HSE06 gives an O vacancy with added H and F near the interface of monoclinic HfO2(001) on amorphous SiO2 (defect depth 0.7 Å from interface 1, host m-HfO2) (remark: one site in one model; shallow levels aren't counted) a q_stable at EF = E_VBM of monoclinic HfO2 of 2 e and a charge state of lowest formation energy, Fermi level at the CBM of monoclinic HfO2 of 0.00 e.